Calculated properties

At the DFT-r2SCAN level, a Si dangling bond (backed by two Ge and one O) near the interface of HfO2/SiO2 on Si0.75Ge0.25(001) strained to Si (0.4 Å into the Si0.75Ge0.25 from interface 4, the lower (001) face of Si0.75Ge0.25 against SiO2, total charge 0, reaction: Si-H + NH3 → Si-NH2 + H2) (remark: one path at one site in one model; the products have a lower arrangement; not checked against measurements) shows an energy of the final state relative to the neutral passivated site alone and NH3 in the gas of -0.17 eV.